rhombohedral InGaZnO4 (R3m) with Sb substituting for 11.1% of the Ga (1.4×10²¹ dopants per cm³), non-SOC calculation, crystal with distinct Ga and Zn layers, ordered array of charge-neutral dopants, local symmetry Cs, undoped lattice constants from r2SCAN by LAK on r2SCAN geometries (remark: not checked against measurements; another form is close in energy, and other methods may prefer it) -> calculated mean Sb s-like gap-state energy above the VB edge 1.75 eV, calculated lowest energy of the Sb-derived s level in the gap, relative to the valence band maximum 1.42 eV, calculated top of the in-gap Sb s band above the valence band maximum 1.87 eV, percentage occupation of the Sb s level in the gap 100 %, Sb-atom weight of the Sb s gap level 31 %
short-circuited Mo(110)/HfO2(001)/Mo(110) capacitor with a polar Pca2_1 film, 8 cation planes thick, bcc Mo strained to fit the film, abrupt single-domain model, polarization counted from cubic fluorite, with 1 O removed for each outermost cation at its top interface, polarized away from the top interface by LDA on r2SCAN+rVV10 geometries (remark: not checked against measurements; an energy is sensitive to the k-mesh; includes any change in the interface's reconstruction) -> formation energy of the O-deficient interface from the stoichiometric one, referenced to O2 at 0 K without correction 4.75 eV per O removed
cubic BN (F-43m), N on the B site (N_B), charge -1, spin 1/2, about Cs symmetry, nucleus: N with 2 N at 1.43 Å, part of the defect, 1.9 Å from the atom with the most spin by HSE06 hybrid DFT -> smallest-magnitude principal value of the ¹⁴N hyperfine tensor 272 MHz, ¹⁴N HFC principal value Aii (second largest in magnitude) 278 MHz, principal ¹⁴N hyperfine coupling constant of largest magnitude 331 MHz, core contribution to A_iso(¹⁴N) -14.4 MHz
α-cristobalite SiO2(101) at a surface fluorine coverage of 4.9 nm⁻², surface O atom (bonded to 2 Si, and to Al of the adsorbate; 1.3 Å below the adsorbate-free surface's top heavy atom) beside intact adsorbed AlMe2(OiPr), adsorbed at a surface density of 0.61 × 10¹⁴ per cm² by PBEsol ΔSCF on r2SCAN+rVV10 geometries (remark: its lab check passed, but had no case like this) -> O 1s core ionization energy (relative to the vacuum level of the surface with no adsorbate, calibrated using one experimental peak) 538.91 eV, O 1s core-level shift with respect to the substrate line -0.02 eV
wurtzite AlN, defect pair of a N monovacancy and substitutional Hf on the Al site (V_N–Hf_Al), total spin moment of 2 μB in the 0 charge state and 1 μB in the -1 charge state by r2SCAN + one-dimensional multiphonon theory with HSE06 coupling (remark: from an extrapolated curve; such values missed their lab check badly, and real capture can be far faster) -> direct multiphonon electron capture cross-section at 300 K, charge state 0 3.5e-18 cm²
alpha-Al2O3 (R-3c), Pt_i migration, path: the lowest for long-range travel, charge 0 by GGA-PBEsol (remark: depends on the cell's size; not checked against measurements) -> E_mig 1.19 eV
single Y atom on unsupported 1H-phase MoTe2 monolayer with one Mo atom removed, where the atom settles on the sheet by r2SCAN+rVV10 (remark: this method missed its lab check) -> out-of-plane distance from the center plane of the sheet 3.32 Å
bond scission of adsorbed CHCHCHCH that gives CHCHCH* and CH* on the Al-terminated (10-11) surface of Ni2Al3 by optB88-vdW//rev-vdW-DF2 (remark: not checked against measurements) -> ΔE of reaction with adsorbates at infinite separation -1.41 eV
fluorinated monoclinic HfO2(-111) surface with 18.3 F atoms per nm², one impact of a neutral 25 eV He atom, projectile launched perpendicular to the surface, aimed to miss fluorine at height 1.0 Å by 1.14 Å and hafnium at depth 0.5 Å by 1.30 Å, 0 K substrate, negative depths lie above the highest host atom by r2SCAN molecular dynamics (remark: the total energy wasn't well conserved; one trajectory, not a mean) -> potential energy change at 312.8 fs 7.00 eV
adsorbed CH3OH on Ru(0001) with preadsorbed CH2CHCHCH2 at 2.0 per nm², slab area 1.02 × 10⁻¹⁴ cm² per cell by optB88-vdW//rev-vdW-DF2 (remark: the same calculation in rev-vdW-DF2 missed its lab check on clean surfaces) -> chemisorption or physisorption energy (negative if bound) -0.62 eV
amorphous In-Ga-Zn-O (In:Ga:Zn = 4:1:1), O atom (neighbours Zn at 1.91 Å (which has 4 O), In at 2.07 Å (5 O), In at 2.15 Å (4 O); 3.46 Å from the defect) at an O vacancy (charge 0; the missing O was bonded to 3 In and 1 Zn; nearest metals In at 1.9 Å, In at 2.2 Å, Zn at 2.5 Å, In at 2.6 Å and Ga at 3.2 Å) by HSE06 on r2SCAN geometries (remark: such values missed their lab check; a learned potential made the glass) -> ¹⁷O C_Q 5.14 MHz, electric-field-gradient (EFG) asymmetry η 0.38
clean InP(110), surface P atom (bonded to H and 3 In; 0.4 Å below the adsorbate-free surface's top heavy atom) beside the adsorbed product of the step NH3 → NH2* + H* (NH3 dissociates at a bond to H), adsorbed at a surface density of 0.68 × 10¹⁴ per cm² by r2SCAN on r2SCAN+rVV10 geometries (remark: the product may have lower forms) -> ground-state Bader charge of P -0.17 e, Bader charge on P in the core-hole state, including the charge of the hole -0.52 e
diamond cubic Si, defect pair of an interstitial C atom and substitutional Au (C_i–Au_Si), total spin moment of 1 μB in the 0 charge state and 0 μB in the -1 charge state by DD-r2SCAN (remark: the spin is unsure; the same atoms are lower as another defect; may be a broken-symmetry spin state; from an extrapolated curve; such barriers missed their lab check, and real ones can be far lower) -> classical barrier for electron capture at charge state 0 (configuration-coordinate diagram) 0.72 eV
Cs adatom on freestanding 1T-PtSe2 (monolayer) with an isolated Pt vacancy, where the adatom comes to rest from above, 2D periodic sheet model with 47 atoms by HSE06+rVV10 on r2SCAN+rVV10 geometries -> top filled electronic level, measured from the vacuum level on the side where the atom sits -4.10 eV, lowest unoccupied molecular orbital (LUMO) energy with respect to the vacuum on the atom's side of the sheet -3.50 eV
monoclinic Ga2O3, defect pair of substitutional Zn on the Ga site and substitutional C on the O site (Zn_Ga–C_O), ground-state configuration in each charge state by r2SCAN meta-GGA (remark: the pair may not be bound; its two charges lie on unlike sites or axes; not checked against measurements) -> (0/-) CTL above the VBM 2.23 eV, pressure coefficient of the energy separation from the VBM up to the (0/-1) level 9 meV/GPa, pressure coefficient of the (0/-1) transition level relative to the conduction band, as depth below the CBM 36 meV/GPa
amorphous indium zinc oxide with an atomic In:Zn ratio of 1:5, In atom (bonded to 6 O; 3.75 Å from the defect) at an O vacancy holding one H (charge -1; as H on metal; the missing O was bonded to 1 In and 3 Zn; nearest metals Zn at 1.7 Å, Zn at 1.9 Å, In at 2.1 Å, Zn at 2.6 Å and Zn at 2.9 Å) by r2SCAN meta-GGA (remark: not checked against measurements; a learned potential made the glass; it may ionize in a larger cell; metals trap two of the electrons, and in HSE06 such forms are almost never as stable as charge +1; without the cell's charged background, about 0.2 eV higher per unit of positive charge; with the core hole its sign may differ) -> In 1s binding energy shift in the initial-state approximation, relative to the In mean in the pristine film 0.09 eV, change in the atom's initial-state In 1s binding energy on introducing the defect 0.09 eV
4H-SiC, defect pair of a C monovacancy and substitutional Sc on the Si site (V_C–Sc_Si), hk pair with h on the C sublattice and k on the Si sublattice, net magnetic moment 0 μB when the charge is +1 and 1 μB when it is 0 by r2SCAN meta-GGA (remark: such values missed their lab check) -> PL FWHM (0 K, electron capture, initial charge +1) 0.36 eV, full width at half maximum of the emission band at 0 K for hole capture at charge 0 0.38 eV
(Ca, Hf) co-substituted perovskite SrTiO3 (1 Ca on Sr sites and 1 Hf on Ti sites per 8 formula units), space group P1, single quasi-random configuration, relaxed stress-free cell, referred to pseudocubic axes a ≤ b ≤ c by r2SCAN+rVV10 (remark: not checked against measurements; the perovskite cell's tilts and polarity may come from its cation order) -> average bond angle at the anions bridging octahedra 166.5 deg, maximum deviation of the cell angles from 90° 0.1 deg
SiH3SiH2SiH2 adsorbed on the Si-terminated (10-12) face of NbSi2 after preadsorption of 7.8 CH3O species per nm², slab area 1.53 × 10⁻¹⁴ cm² per cell by rev-vdW-DF2 (remark: this method missed its lab check on clean surfaces; the surface itself rearranges; the layer rearranges into a higher form than its reference, and a lower one may exist) -> E_f (vs. SiH4(g), H2(g)) 0.18 eV
bare NiAl(110), ordered monolayer of the carboxylic acid C12H24O2 (R-COOH → RCOO* + ½ H2, R = undecyl), 4.33 molecules per nm², 1 per cell by BEEF-vdW on rev-vdW-DF2 geometries (remark: this kind of calculation missed its lab check; such changes were mostly too negative) -> work function difference (coated minus uncoated) -1.66 eV
an O vacancy near the interface of SiO2 on the polar faces of Al0.25Ga0.75N, 5.6 Å into the amorphous SiO2 from interface 1, the metal face, (0001), of Al0.25Ga0.75N against SiO2, at a site bonded to 2 Si, Fermi level at the VBM of Al0.25Ga0.75N, against O2 molecules by r2SCAN meta-GGA (remark: one site in one model; not checked against measurements) -> ΔHf (q = 0) 6.44 eV
V-substituted Si3Ge (P-4m2, 6.25% of Ge atoms replaced, dopant density 7.5×10²⁰ cm⁻³), ordered alloy, neutral dopants in a periodic supercell, undoped r2SCAN lattice parameters, without SOC by TASK on r2SCAN geometries (remark: not checked against measurements; the valence band edge is ill-defined) -> mean energy of the lowest majority-spin V d level in the valence band (above the valence band edge) -0.870 eV, bottom of the lowest majority-spin V d level in the valence band (above the valence band edge) -1.69 eV, top of the lowest majority-spin V d level in the valence band (above the valence band edge) -0.480 eV, filling of the lowest majority-spin V d level in the valence band 100 %, share on V of the lowest majority-spin V d level in the valence band 50 %
Pd (Fm-3m), in tension along [100], other stresses relaxed by GGA-PBEsol (remark: past the first instability in r2SCAN) -> true tensile stress at 7.5% strain 7.42 GPa, true tensile stress at 10% strain 10.6 GPa, true tensile stress at 12.5% strain 14.0 GPa, true tensile stress at 15% strain 17.1 GPa, true tensile stress at 17.5% strain 20.0 GPa, true tensile stress at 20% strain 22.4 GPa
aqueous conversion of [GaF3(OH)(H2O)]⁻ (trigonal bipyramidal, singlet) to [GaF3(OH)]⁻ (tetrahedral, singlet), water in the balanced reaction taken as liquid by LC-ωPBE-D3(BJ)/SMD//B3LYP-D4 with no outer waters (remark: not checked against measurements) -> standard ΔG at 25 °C -19.1 kJ mol⁻¹
Mo/Si-terminated tetragonal MoSi2(110) surface with subsurface interstitial F, 1.9 F atoms/nm², lowest-energy site 2.15–4.3 Å below the surface by BEEF-vdW on rescaled rev-vdW-DF2 geometries (remark: the same calculation in rev-vdW-DF2 missed its lab check on pure metals; metastable, as a structure with a displaced host atom lies over 1 eV lower) -> energy of absorption per F atom from HF gas, releasing ½ H2 gas (negative for exothermic uptake) 4.72 eV, ΔE relative to on-surface F 5.74 eV
intralayer interstitial Co_i in unsupported monolayer InSe by HSE06 hybrid DFT -> favored charge state with the Fermi energy at the gap centre 1 e, maximum stable charge state 1 e, stable charge state, min. 0.00 e
the reaction SiH2Cl2* → SiH2Cl* + Cl* on Si-terminated PtSi(011) (axes b < a < c) precovered with 3.8 CH2CHCH2 per nm², 1.58 nm² cell by optB88-vdW//rev-vdW-DF2 (remark: the same calculation in rev-vdW-DF2 missed its lab check on clean surfaces' barriers; the barrier may be too high, as the path starts above the reactants' lowest state; the layer rearranges into a higher form than its reference, and a lower one may exist) -> energy barrier for the surface reaction from the adsorbed initial state 1.10 eV, reverse Ea relative to isolated adsorbed products 1.95 eV, transition-state energy referenced to the vapor-phase reactant 0.52 eV, difference in gas-referenced transition-state energy between the covered and clean surfaces (covered − clean) 0.46 eV
amorphous gallium zinc oxide with an atomic Ga:Zn ratio of 1:1, O atom (neighbours Ga at 1.84 Å (which has 4 O), Zn at 1.98 Å (4 O), Zn at 2.01 Å (3 O); 2.67 Å from the defect) at an O vacancy holding two H (charge 0; as two H on metals; the missing O was bonded to 1 Ga and 2 Zn; nearest metals Ga at 1.8 Å, Zn at 2.0 Å, Zn at 2.1 Å, Zn at 2.8 Å and Zn at 3.7 Å) by r2SCAN meta-GGA (remark: such values missed their lab check; a learned potential made the glass) -> ¹⁷O C_Q 5.42 MHz, electric-field-gradient (EFG) asymmetry η 0.45
a-InGaZnO4 cooled at a rate of 3 × 10¹² K/s, O atom (of a hydroxyl; neighbours Ga at 2.03 Å (which has 5 O), In at 2.26 Å (6 O), Zn at 2.38 Å (5 O); H at 0.968 Å; 0.97 Å from the defect) at interstitial H (charge +1; as a hydroxyl; nearest metals Ga at 2.5 Å, Zn at 2.7 Å, Zn at 2.7 Å, In at 2.8 Å and Zn at 2.8 Å), spectrum broadened by 1 eV, photon energies calibrated using the experimental ZnO peak by r2SCAN with a full core hole (remark: not checked against measurements; a learned potential made the glass) -> O K-edge absorption cross section at the 1st of 3 peaks 1.22 Mb, peak absorption cross section at the oxygen K edge (2nd peak out of 3) 1.05 Mb, photoabsorption cross-section σ at the 3rd of 3 O K-edge peaks 0.54 Mb
Ni substituting for Al at the Σ5 (310)[001] symmetric tilt grain boundary in θ-CuAl2, solute coverage of 1.1 nm⁻² by LAK + Landauer transport (remark: the same calculation in r2SCAN missed its lab check on pure metals' clean boundaries; may include another fault beside the boundary; may not be converged) -> segregation-induced change in GB specific resistance 0.069 fΩ m², RA 0.593 fΩ m², average reflection probability R 35.1 %, Landauer conductance divided by cross-sectional area 0.5908 ×10¹⁵ S/m²
F at the Σ13 (510) symmetric tilt grain boundary about [001] in bcc W, A = 0.77 nm² per solute by r2SCAN meta-GGA (remark: only its sign was checked against measurements; the fracture surfaces are metastable) -> free-surface minus interface segregation energy per solute atom (Rice-Wang, negative = embrittling), with the solute at its as-cleaved surface site -3.27 eV, Δ(2γ_int), solute left at its as-cleaved site -0.68 J/m^2
reaction Zr(CH2)(CH3)Cp2* → Zr(CH3)Cp2* + CH2* on Si-terminated ZrSi2(021) (axes c < a < b) by harmonic transition-state theory on RPBE//rev-vdW-DF2 -> decadic logarithm of the forward rate coefficient in s⁻¹ at 200 °C 3.5, decadic logarithm of the forward rate coefficient in s⁻¹ at 300 °C 4.9, decadic logarithm of the forward rate coefficient in s⁻¹ at 400 °C 5.9, log₁₀(k_−1/s⁻¹), reverse step, per site with θ = 1 for each reacting adsorbate, T = 300 °C 9.9